Simulation summary

compound, functional, remark, relative energy of the surface-bond-cleaving geometry versus the lowest-lying intact geometry [eV]
Mo_5 cluster supported on a MoS₂ monolayer, r²SCAN+rVV10, "this method missed its lab check; reactions weren't searched for, so a lower one may exist", -0.86
"6-atom W cluster on TiN(111), with a full layer of O in the places of the next N, and H on one O in three", r²SCAN+rVV10, "an idealized termination; this method missed its lab check; reactions weren't searched for, so a lower one may exist", -2.79
"Cu_5 cluster on NH₂/H-terminated Si(100)-(2×1) (one NH₂ and one H per dimer, all NH₂ on the same side of the dimer row)", r²SCAN+rVV10, "this method missed its lab check; reactions weren't searched for, so a lower one may exist", -0.62
2-atom W cluster on bare β-Mo₂N(001), DFT-PBEsol, "the same calculation in r2SCAN+rVV10 missed its lab check; reactions weren't searched for, so a lower one may exist", -1.43